compound; symmetry; case; theory; result
Ga3B2NP4; R3m; +4.5% shear strain between [0001] and [11-20]; r2SCAN meta-GGA; "E_strain 6.697 meV per atom; shear component of the stress tensor 3.166 GPa"
MnP-type NiSi; Pnma; -1.2% biaxial strain in the (001) plane; SevenNet-l3i5 (machine-learned potential); "E_strain 2.339 meV per atom; mean in-plane normal stress in the tension-positive convention -2.598 GPa"